DFT results

Within MACE-MPA-0 (machine-learned potential), Al8C2S7O (Cm) (remark: doubtful: the cell and its end members may not have kept one structure) is found to have an energy of mixing from Al4CO4 and Al4CS4 in the Cmc21 structure of 73.79 meV/atom.